Simulation summary

r2SCAN+rVV10 gives a Zr atom (bonded to 4 N, and to 2 Ir of the surface) of intact adsorbed Zr(NEtMe)4 on adsorbate-free Ir(111) (θ = 0.63 nm⁻²) a smallest bond length d(Zr–N) of 2.06 Å, a longest Zr–N bond length of 2.42 Å, a minimum adsorbate–substrate bond length d(Zr–Ir) of 2.87 Å, a longest Zr–Ir(surf) bond length of 2.98 Å and a height above the topmost non-hydrogen atom of the adsorbate-free surface of 2.6 Å.